formula	symmetry	system	method	remark	result
amorphous 3:2:1 indium-gallium-zinc oxide	-	In atom (bonded to 6 O; to 5 O without the defect; 2.41 Å from the defect) at an O vacancy (charge +2; the missing O was bonded to 1 In and 2 Ga; nearest metals Ga at 1.7 Å, In at 2.4 Å, Ga at 2.9 Å, Ga at 3.0 Å and In at 3.4 Å)	LAK on r²SCAN geometries	such values missed their lab check, which had only other elements; a learned potential made the glass; includes a lasting rearrangement of the glass	quadrupole coupling C_Q of ¹¹⁵In -148 MHz
cubic diamond (carbon)	-	defect pair of a S substitutional and a S substitutional, charge +1, spin 1/2, about C2h symmetry, nucleus: C with 4 C at 1.54 to 1.58 Å, 2.62 Å from the atom with the most spin, mean of 4 alike	PBEsol on HSE06 geometries	-	isotropic ¹³C hyperfine coupling a 11.3 MHz; axial ¹³C hyperfine coupling b (A∥ = a + 2b) 0.51 MHz; net spin on the atom (in its Voronoi cell) 0.004 electrons
cubic copper	Fm-3m	(111) cleavage through a layer of substitutional In on Cu sites, 6.03 In per nm² or 1 per 3 primitive cells of the plane, neutral cell, cut between atomic planes 2.06 Å apart	r²SCAN	-	traction (at a rigid opening of 0.25 Å) 13.7 GPa; traction (at a rigid opening of 0.45 Å) 16.2 GPa; traction (at a rigid opening of 0.65 Å) 15.4 GPa; traction (at a rigid opening of 0.9 Å) 12.9 GPa; traction (at a rigid opening of 1.4 Å) 7.72 GPa; traction (at a rigid opening of 2.2 Å) 2.34 GPa
ligand redistribution SiF4(g) + BCl3(g) → SiClF3(g) + BCl2F(g)	-	-	ωB97M-V//ωB97X-D3(BJ)	not checked against measurements	activation enthalpy at 298 K (from separated reactants, singlet path) 106.1 kJ/mol
cubic ordered In0.25Al0.75P	P-43m	Co replacing Al, an ordered alloy	HSE06	this method missed its lab check	highest stable charge 1 e; lowest stable charge -1 e
the aqueous cleavage of the Si-F bond of Si(SiH3)3-F (a cluster model of silicon after a halogen's etch) by OH⁻	-	6 further explicit waters, etchant at 1 mol/L, associative path	ωB97M-V/SMD//B3LYP-D4	this method missed its lab check	continuum solvation part of the Gibbs energy barrier at 25 °C 29.1 kJ/mol; zero-point part of the Gibbs energy barrier at 25 °C -0.3 kJ/mol; thermal enthalpy part of the Gibbs energy barrier at 25 °C 3.5 kJ/mol
gaseous Si(OtBu)3	-	name: tris(tert-butoxo)silicon	binary-encounter-Bethe (BEB) theory on Hartree-Fock orbitals with an ωB97M-V threshold	this method missed its lab check	peak total electron-impact ionization cross section 37.7 Å²
gas-phase dissociative electron attachment e⁻ + CoCp(thf) → CoCp⁻ + THF	-	thf: tetrahydrofuran	B2GP-PLYP-D3(BJ)//ωB97X-D3(BJ)	not checked against measurements; a structure keeps a stray imaginary mode	thermochemical threshold energy at 0 K 0.39 eV
cubic boron nitride	F-43m	Ni replacing B, charge -1, spin 1, about Cs symmetry, nucleus: B with 4 N at 1.51 to 1.59 Å, 2.59 Å from the atom with the most spin, mean of 2 alike	HSE06	in a test radical the isotropic part was over 25% off the all-electron value	isotropic ¹¹B hyperfine coupling a -1.73 MHz; axial ¹¹B hyperfine coupling b (A∥ = a + 2b) 1.17 MHz
amorphous 1:3:2 indium-gallium-zinc oxide	-	O atom (bonded to 1 In, 2 Ga and 1 Zn; to 1 In, 1 Ga and 1 Zn without the defect; 3.27 Å from the defect) at an O vacancy holding one H (charge +1; as H on metal; the missing O was bonded to 2 Ga and 1 Zn; nearest metals Ga at 1.8 Å, Zn at 2.0 Å, Ga at 2.8 Å, Zn at 3.3 Å and Ga at 3.5 Å)	HSE06 on r²SCAN geometries	such values missed their lab check; a learned potential made the glass; includes a lasting rearrangement of the glass; the sign means little, as η is near 1	quadrupole coupling C_Q of ¹⁷O 2.51 MHz
antipolar orthorhombic (Pbca) Hf0.5Zr0.5O2 with Zn on 3.12% of the cation sites and compensating vacancies on 1.56% of the O sites	-	clamped to the polar phase's (001) plane at +2% biaxial strain, in its own lowest orientation, one quasi-random Zr16Hf15ZnO63 cell	PBEsol	not checked against measurements	energy relative to the polar Pca21 film -18.3 meV per formula unit
gas-phase dissociation GeH3(OSiMe3) → GeH2(OSiMe3) + H	-	-	CCSD(T)//ωB97X-D3(BJ)	not checked against measurements	bond dissociation energy at 0 K 3.57 eV
homogeneous gas-phase protolytic reaction between WO(OH)2F2 and H2O producing WO(OH)3F and HF	-	-	ωB97M-V//ωB97X-D3(BJ)	this method missed its lab check on transition metals' reaction enthalpies	reaction enthalpy at 298 K 28.0 kJ/mol; Gibbs energy of reaction at 100 °C and 1 bar 33.4 kJ/mol; Gibbs energy of reaction at 200 °C and 1 bar 34.6 kJ/mol; Gibbs energy of reaction at 300 °C and 1 bar 35.7 kJ/mol; Gibbs energy of reaction at 400 °C and 1 bar 36.6 kJ/mol
bare β-Si3N4(10-10) after 2 N → 3 O substitution at 3.0 nm⁻²	-	recoil ejection of Si from the surface, kick along the outward normal to the Si atom, which has 1 Si-N and 3 Si-O bonds to the surface and lies 1.04 Å below the highest atom, 1.32 nm² cell at 0 K	r²SCAN molecular dynamics	not checked against measurements; it probably has to squeeze past another atom	threshold recoil energy 21.2 eV; ratio of the threshold recoil energy to the frozen-atom removal energy 1.15
homogeneous gas-phase protolytic reaction between SiClI(CH3)2 and HI producing SiClI2CH3 and CH4	-	-	CCSD(T)//ωB97X-D3(BJ)	the same calculation in ωB97M-V missed its lab check on activation energies; its basis overbinds saddles with such heavy atoms, so the barrier is probably too low	activation enthalpy at 298 K (from separated reactants, singlet path) 189.2 kJ/mol
Rh in place of one Ta atom 0.6 Å below the N-terminated ε-TaN(10-11) surface	-	-	rev-vdW-DF2	this method missed its lab check on pure metals	substitution energy (Rh taken from solid Rh, Ta returned to solid Ta) 1.67 eV